The reaction aniline → C6H6N* + H* (by C-H scission) on bare platinum(111) (slab cell with a surface area of 1.07 nm²) was studied in r2SCAN+rVV10 (remark: its electronic state is in doubt), where its Bader charge of the reacting Pt atom at the transition state equals 0.04 e, its Bader charge of the reacting C atom at the transition state equals -0.11 e and its Bader charge of the reacting H atom at the transition state equals 0.08 e.